Simulation summary

| compound | symmetry | method | remark | magnetic moment per atom [μB per atom] |
|---|---|---|---|---|
| TiCu4Al | F-43m, cubic | r2SCAN meta-GGA | - | 0.0 |
| ordered Cs0.5Rb0.5ScI3 | P63/mmc, hexagonal | r²SCAN+rVV10 | - | 0.0 |
| Cs3Ca2Br7 | I4/mmm, tetragonal | r²SCAN0 | - | 0.0 |
| K2Cd(SeO3)2 | R-3m, rhombohedral | HSE06 hybrid DFT | - | 0.0 |
| LiVN2 | I-42d | r2SCAN meta-GGA | - | 0.0 |
| Gd2SbO4Cl | I4/mmm, tetragonal | r²SCAN+rVV10 | - | 0.9 |
| BaBe2V2O8 | P-3, trigonal | r²SCAN+rVV10 | - | 0.0 |
| Ba2TiTaO6 | Fm-3m, cubic | r2SCAN meta-GGA | the magnetic order is undecided | 0.1 |